First-principles data

Li5PCl2 (space group P2/m, #10), neutral Li monovacancy (VLi) (site 3 of 5), 32 atoms/cell
functional: LDA
remark: doubtful
total magnetization of the cell: 0.015 μ_B
highest spin moment of any atom: 0.002 μ_B

HfZrS3Se (space group Pm, #6), substitutional Cl on the S site (ClS) (site 3 of 3), substituted fraction x = 1/12
functional: PBE+D3(BJ)
remark: doubtful
total magnetization of the cell: 0.021 μ_B
highest spin moment of any atom: 0.002 μ_B

CdSbS2Br (space group C2/m, #12), substitutional Se on the Br site (SeBr), Se doping level: 25%
functional: r²SCAN
total magnetization of the cell: 1 μ_B
highest spin moment of any atom: 0.553 μ_B

NaLiNb2O6 (space group R3, #146), neutral Nb monovacancy (VNb) (site 1 of 2), 40 atoms/cell
functional: LDA
total magnetization of the cell: 1 μ_B
highest spin moment of any atom: 0.132 μ_B

ordered ZnS0.5Se0.5 (space group P-4m2, #115), neutral Zn monovacancy (VZn), 32 atoms/cell
functional: PBEsol
remark: doubtful: the moment doesn't fit the electron count, so bands are partly filled on this k-mesh
total magnetization of the cell: 0.881 μ_B
highest spin moment of any atom: 0.116 μ_B

Zr3S2Se4 (space group P-3m1, #164), substitutional As on the S site (AsS), substituted fraction x = 1/8
functional: r2SCAN+D3(BJ)
remark: doubtful
total magnetization of the cell: 0.333 μ_B
highest spin moment of any atom: 0.064 μ_B

CrF2 (space group P21/c), O substituting for F, under -1.2% of biaxial strain in the (100) plane, 12.5% O
functional: r2SCAN+rVV10
total magnetization of the cell: 15 μ_B
highest spin moment of any atom: 3.074 μ_B

AlPS4 (space group I-4, #82), substitutional Ge on the P site (GeP), Ge doping level: 20%
functional: LDA
remark: doubtful: the moment doesn't fit the electron count, so bands are partly filled on this k-mesh
total magnetization of the cell: 0.648 μ_B
highest spin moment of any atom: 0.090 μ_B

CrSiTe3 (space group R-3, #148), neutral Si on the Te site (SiTe), 30 atoms/cell
functional: rVV10
remark: doubtful: the moment doesn't fit the electron count, so bands are partly filled on this k-mesh
total magnetization of the cell: 17.75 μ_B
highest spin moment of any atom: 3.015 μ_B

Ga2S2Te (space group I4_1md, #109), substitutional Sn on the Ga site (SnGa), substituted fraction x = 1/12
functional: LDA
total magnetization of the cell: 0.995 μ_B
highest spin moment of any atom: 0.391 μ_B

InGa3P3As (space group P3m1, #156), neutral As monovacancy (VAs), 32 atoms/cell
functional: PBEsol
remark: doubtful
total magnetization of the cell: 0.220 μ_B
highest spin moment of any atom: 0.028 μ_B

Li2MgMn3O8 (space group R-3m, #166), neutral F in an interstitial position (F_i), 28 atoms/cell
functional: r2SCAN+rVV10
total magnetization of the cell: 17 μ_B
highest spin moment of any atom: 2.540 μ_B

LiAlS2 (space group P3m1, #156), neutral S on the Li site (SLi), 36 atoms/cell
functional: revPBE+D3(BJ)
remark: doubtful: the moment doesn't fit the electron count, so bands are partly filled on this k-mesh
total magnetization of the cell: 0.727 μ_B
highest spin moment of any atom: 0.019 μ_B

type-VIII clathrate Si, substitutional Ga (GaSi) (site 2 of 4), substituted fraction x = 1/46
functional: SCC-DFTB (tight binding)
total magnetization of the cell: 0.983 μ_B
highest spin moment of any atom: 0.137 μ_B

stishovite (SiO2) (space group P4_2/mnm, #136), neutral Si monovacancy (VSi), 24 atoms/cell
functional: mBJ
total magnetization of the cell: 4 μ_B
highest spin moment of any atom: 0.546 μ_B

M'-YTaO4 (space group P2/c, #13), substitutional P on the O site (PO) (4-fold site), P doping level: 12.5%
functional: PBEsol
remark: doubtful
total magnetization of the cell: 0.200 μ_B
highest spin moment of any atom: 0.054 μ_B

ilmenite NiTiO3, neutral Ni monovacancy (VNi), 40 atoms/cell
functional: r²SCAN
remark: not the ground state
total magnetization of the cell: 12 μ_B
highest spin moment of any atom: 1.522 μ_B

Hf2PtNiGe2 (space group P-4m2, #115), substitutional Ag on the Ni site (AgNi), substituted fraction x = 1/4
functional: PBEsol
remark: doubtful
total magnetization of the cell: 0.018 μ_B
highest spin moment of any atom: 0.002 μ_B

ordered Ge1.5Si1.5N4 (space group R3, #146), neutral Ge monovacancy (VGe), 28 atoms/cell
functional: PW91
total magnetization of the cell: 3.999 μ_B
highest spin moment of any atom: 0.497 μ_B

GeC, neutral C monovacancy (VC) in a sheet, 32 atoms/cell
functional: RPBE+D3
remark: doubtful
total magnetization of the cell: 0.500 μ_B
highest spin moment of any atom: 0.065 μ_B

4H-PbI2, substitutional Bi on the Pb site (BiPb), substituted fraction x = 1/8
functional: PBE+D3(BJ)
remark: doubtful: the moment doesn't fit the electron count, so bands are partly filled on this k-mesh
total magnetization of the cell: 0.556 μ_B
highest spin moment of any atom: 0.176 μ_B

Cd4ZnS3Se2 (space group Cm, #8), substitutional As on the S site (AsS) (site 1 of 3), substituted fraction x = 1/9
functional: r²SCAN
remark: doubtful: the moment doesn't fit the electron count, so bands are partly filled on this k-mesh
total magnetization of the cell: 0.557 μ_B
highest spin moment of any atom: 0.161 μ_B

GeSiO4 (space group Cmmm), N substituting for O (next to 2 Ge and 1 Si), 1 in 16
functional: r²SCAN
total magnetization of the cell: 1 μ_B
highest spin moment of any atom: 0.612 μ_B

In2Ga2SSe3 (space group P3m1, #156), neutral Ga monovacancy (VGa) (next to 1 Ga and 3 Se), 32 atoms/cell
functional: PBE+D3(BJ)
remark: doubtful: the moment doesn't fit the electron count, so bands are partly filled on this k-mesh
total magnetization of the cell: 0.594 μ_B
highest spin moment of any atom: 0.084 μ_B